First-principles data

Calculations on a magnesium dopant on a silicon site next to an arsenic dopant on a silicon site (Mg_Si–As_Si) in 4H-silicon carbide (4H polytype, charge +1, spin 1, on the hexagonal site of Si and the quasi-cubic site of Si, about Cs symmetry, nucleus: Mg with 4 C at 2.07 to 2.13 Å, part of the defect, 2.13 Å from the atom with the most spin) with PBEsol on HSE06 geometries yield a ²⁵Mg nuclear quadrupole coupling constant of -7.68 MHz and an integrated spin magnetization in the atom's Voronoi volume of 0.083 electrons. With DFT-r2SCAN, we obtain for an In atom (bonded to 6 O; 2.25 Å from the defect) at an O vacancy (charge +2; the missing O was bonded to 2 In, 1 Ga and 1 Zn; nearest metals In at 2.3 Å, In at 2.3 Å, Ga at 2.3 Å, Zn at 2.4 Å and Ga at 3.6 Å) in amorphous InGaZnO_x (In/Ga/Zn molar ratio 3/2/1) (remark: not checked against measurements; a learned potential made the glass; includes a lasting rearrangement of the glass; without the cell's charged background, about 0.2 eV higher per unit of positive charge; with the core hole its sign may differ) an initial-state indium 1s core-electron binding energy minus its mean value in the film without defects of 0.23 eV and an initial-state indium 1s core-electron binding energy minus that of the same atom without the defect of 0.07 eV. Calculations on a Ga atom (bonded to 4 O at 1.84 to 1.89 Å) (the higher in coupling of 2 such) in a-GaZnO (Ga:Zn = 5:1) (defect-free, quenched sample 7) with DFT-r2SCAN (remark: such values missed their lab check; a learned potential made the glass) yield a C_Q (e²qQ/h) of ⁷¹Ga of 15.1 MHz and a ηQ of 0.44. Calculations on an oxygen vacancy next to a nitrogen dopant on an oxygen site (V_O–N_O) in bixbyite scandia (in its lowest form at each charge) with DD-r²SCAN (remark: not checked against measurements) yield an acceptor ionization energy (0/−) of 5.17 eV, a pressure coefficient of ε(0/-1) − EV of 3 meV/GPa and a pressure derivative of the (0/-1) level depth below the conduction-band minimum of 5 meV/GPa. With HISS, we obtain for an oxygen vacancy next to a zirconium dopant on a silicon site (V_O–Zr_Si) in α-quartz silica (No. 154) (net spin 0 μB at charge 0 and 1 μB at charge -1) (remark: such values missed their lab check) a classical (Franck-Condon) emission energy for radiative electron capture at charge 0 of 0.38 eV, a vertical photoionization energy for electron emission from charge state -1 of 2.60 eV, an Eem^vert (h⁺ capture, initial q = -1) of 6.37 eV and a vertical optical ionization energy, hole to the valence band, initial charge state 0 of 8.59 eV. Calculations on a beryllium dopant on a boron site next to a beryllium dopant on a boron site (Be_B–Be_B) in hexagonal boron nitride (at the measured lattice, charge +1, spin 3/2, about C1 symmetry, nucleus: N with 2 B at 1.42 to 1.44 Å and 1 Be at 1.57 Å, 2.75 Å from the atom with the most spin) with DD-PBE0 on HSE06 geometries yield an isotropic part of the nitrogen-14 hyperfine tensor of 3.58 MHz, a ¹⁴N anisotropic hyperfine constant b (A∥ = a + 2b) of 5.74 MHz, an e²Qq/h (¹⁴N) of 3.63 MHz and an integrated spin magnetization in the atom's Voronoi volume of 0.347 electrons. Calculations on an H atom (of a hydroxyl; nearest O at 0.981 and 2.00 Å; its O has Ga at 1.88 Å (which has 4 O), Ga at 1.92 Å (5 O)) at interstitial H (charge +1; as a hydroxyl; nearest metals Ga at 2.4 Å, Ga at 2.6 Å, Ga at 2.8 Å, In at 3.1 Å and Zn at 3.1 Å) in amorphous In-Ga-Zn oxide (In:Ga:Zn = 2:1:1) with HSE06 on r²SCAN geometries (remark: such values missed their lab check, which had only other elements; a learned potential made the glass) yield a ²H quadrupole coupling constant C_Q of 0.247 MHz and a ηQ of 0.09. With ωB97M-V/C-PCM//B3LYP-D4, we obtain for the aqueous cleavage of the Si-N bond of SiF3-N(SiH3)2 (a cluster model of silicon nitride) by HF (4 further explicit waters, etchant at 1 mol/L, associative path) (remark: this method missed its lab check; rough, as its top isn't a saddle; ωB97M-V's Si-N barriers are far below those from measured etch rates) an activation free energy at 25 °C (largest rise from the reactants or any earlier minimum) of 42.5 kJ/mol and a log10 of the pseudo-first-order Eyring rate constant per bond in s⁻¹ at 25 °C and 1 mol/L etchant of 5.3. Calculations on an additional niobium atom in the amorphous TiB₂ matrix (relaxed from the largest voids, mean over sites) with DFT-r2SCAN (remark: not checked against measurements; a learned potential made the glass; the glass settled further at some sites; an estimate, as the glass settled further at some sites) yield a solution energy with respect to elemental bulk Nb of -1.09 eV. Calculations on a Zn atom (bonded to 4 O; to 3 O without the defect; 2.40 Å from the defect) at interstitial H (charge -1; as a hydroxyl; nearest metals Zn at 2.3 Å, Zn at 2.4 Å, Zn at 2.4 Å, In at 2.7 Å and Zn at 2.8 Å) in a-InZnO (In:Zn = 1:3) with HSE06 on r²SCAN geometries (remark: such values missed their lab check; a learned potential made the glass; it may ionize in a larger cell; metals trap two of the electrons, and in HSE06 such forms are almost never as stable as charge +1; includes a lasting rearrangement of the glass) yield a ⁶⁷Zn quadrupole coupling constant (C_Q) of 30.1 MHz. With RPBE on r²SCAN geometries, we obtain for a substitutional germanium dopant (Ge_Hf) in Hf (hafnium) (No. 194) (remark: not checked against measurements) a Ge defect formation energy (reference: elemental bulk Ge) of -0.54 eV. Calculations on the ligand transfer F* + SOCl2 → Cl* + SOFCl, which hands Cl to a top Zr atom (originally bonded to 5 F and 3 O) on ZrO₂(1̄11) (monoclinic, fluorinated surface, 18.0 F/nm²) (1.33 nm² cell) with r²SCAN+rVV10 (remark: other bonds change too; the ligand ends on another atom; the starting site has a lower form; the surface is metastable, as it has a lower form) yield a Cl-Zr separation in the product between the intended bonding partners of 4.33 angstrom. Calculations on the polar Pca2₁ phase of ZrO₂ with 6.25 cat.% Ga and compensating vacancies on 1.56% of O sites (clamped to the polar phase's (001) plane at 0% biaxial strain, in its own lowest orientation, one quasi-random Zr30Ga2O63 cell) with r²SCAN+rVV10 yield a crystal volume per cation-sublattice site of 33.73 Å³ and a mean biaxial stress (tension positive) of 0.0 GPa. Calculations on a Ga atom (bonded to 4 O; 2.71 Å from the defect) at an O vacancy (charge +2; the missing O was bonded to 1 In and 2 Ga; nearest metals Ga at 2.2 Å, In at 2.3 Å, Ga at 2.7 Å, Ga at 2.9 Å and Ga at 3.3 Å) in a-InGaO (In:Ga = 1:5) with HSE06 on r²SCAN geometries (remark: such values missed their lab check; a learned potential made the glass) yield a C_Q (e²qQ/h) of ⁷¹Ga of 20.8 MHz. Calculations on the etch step (*Si)(*SiH)Si(OH)2 + H2O(g) + H2O(g) → (*Si)Si(OH)3 + *SiH2 + H2O(g) (H2O breaking the Si-Si chain bond, with a second H2O as the proton's relay; once the site has reacted with 1 H2O) on H/Si(110) at a coverage of one H on every top-layer Si atom (1.25 nm² cell) with r²SCAN+rVV10 yield a dipole change Δμ per cell along the outward surface normal (TS minus starting surface) of 0.18 e Å and a dipole moment change Δμz per cell (z pointing out of the surface, after minus before the step, any volatile product removed) of 0.13 e Å. Calculations on the reaction Si2Cl6* → 2 SiCl3* on Ni/Si-terminated NiSi(111) precovered with 1.9 acac per nm² (1.54 nm² cell, acac: acetylacetonate) with harmonic transition-state theory on RPBE//rev-vdW-DF2 (remark: DFT didn't follow the whole path; may be too fast, as any rise to the separated fragments isn't counted; further bonds break past the saddle) yield a log₁₀ of the reaction probability per gas-surface collision at 300 °C, without blocking by the layer of -33.2. With r²SCAN+rVV10//rev-vdW-DF2, we obtain for Ni(iPr-amd)2 adsorbed on Al/Ni-terminated NiAl(110) precovered with 21.9 Ni per nm² (1.64 nm² cell, iPr-amd: N,N'-diisopropylacetamidinate) (remark: the same calculation in rev-vdW-DF2 missed its lab check on clean surfaces; may include the slab's own magnetism) a binding energy to the surface (negative if bound) of -5.06 eV. With HISS, we obtain for a germanium dopant on a silicon site (Ge_Si) in sinoite (disilicon dinitride oxide) (net spin 1 μB at charge -1 and 0 μB at charge -2) (remark: one charge is never the lowest (negative U); it has rearranged away from the named sites; the same atoms are lower as another defect; one vibration describes it poorly; such barriers missed their lab check, and real ones can be far lower) a classical electron capture barrier at charge -1 from the configuration coordinate diagram of 0.10 eV, a ΔEb for e⁻ capture (Marcus), initial charge state -1 of 0.02 eV and a hole capture barrier from Marcus theory (initial charge state -2) of 1.17 eV. Calculations on the aqueous HF + Si(NH₂)₃(OSi(OH)₃) reaction that gives Si(OH)(NH₂)₃ + SiF(OH)₃ (undissociated molecules at 1 mol/L in pure water, no explicit solvent) with r²SCAN-D4/SMD//B3LYP-D4 (remark: checked against only a few measurements; the continuum hydrates HF too weakly) yield a free energy of reaction ΔGr (T = 25 °C) of -28.6 kJ/mol. Calculations on a lithium interstitial defect next to a cadmium dopant on a gallium site (Liᵢ–Cd_Ga) in wurtzite gallium nitride (No. 186) (charge 0, atom: N with 3 Ga at 1.93 to 1.95 Å, 1 Li at 1.95 Å and 1 Cd at 2.25 Å, 1.9 Å from the defect) with HSE06 ΔSCF on r²SCAN geometries (remark: such values missed their lab check) yield a N 1s core-level shift relative to the perfect crystal of -0.35 eV. Calculations on the homogeneous gas-phase protolytic reaction between Rh(CH₂CHCH₂)(CO)₂ and CH₃SH producing Rh(CH₃S)(CO)₂ and CH₃CHCH₂ with transition-state theory with Eckart tunneling on PW6B95-D3(BJ)//ωB97X-D3(BJ) (remark: the same calculation in ωB97M-V missed its lab check on rates) yield a decadic logarithm of the reaction rate constant in cm³ per molecule per second at 100 °C in the high-pressure limit of -20.3, a decadic logarithm of the reaction rate constant in cm³ per molecule per second at 200 °C in the high-pressure limit of -19.1, a decadic logarithm of the reaction rate constant in cm³ per molecule per second at 300 °C in the high-pressure limit of -18.4 and a decadic logarithm of the reaction rate constant in cm³ per molecule per second at 400 °C in the high-pressure limit of -17.8. Calculations on an O atom (bonded to 2 In, 1 Ga and 1 Zn at 1.88 to 2.38 Å) in amorphous InGaZnO_x (In/Ga/Zn molar ratio 2/1/3) (defect-free, quenched sample 7) with DFT-r2SCAN (remark: such values missed their lab check; a learned potential made the glass) yield an electric quadrupole coupling constant C_Q of the O-17 nucleus of 2.28 MHz and a ηQ of 0.22. Calculations on an In atom (bonded to 5 O; 2.97 Å from the defect) at an O vacancy with one H 3.9 Å away (charge +1; as H on metal; the missing O was bonded to 1 In and 3 Zn; the metals nearest to the vacant site are Zn at 2.0 Å, Zn at 2.1 Å, Zn at 2.4 Å, In at 2.5 Å and In at 3.0 Å) in amorphous InGaZnO_x (In/Ga/Zn molar ratio 3/1/1) with HSE06 on r²SCAN geometries (remark: such values missed their lab check, which had only other elements; a learned potential made the glass) yield a ¹¹⁵In quadrupole coupling C_Q (eQV_zz/h) of -181 MHz. Calculations on the reaction Ru(Me-amd)2(CO)2* → Ru(CH3NC(CH3)NCH2)(Me-amd)(CO)2* + H* on Ru/Si-terminated CsCl-type RuSi(110) (Me-amd: N,N'-dimethylacetamidinate) with r²SCAN+rVV10//rev-vdW-DF2 (remark: this method puts whole depositions too far uphill) yield a reaction energy for separately adsorbed reactants and products of -1.49 eV.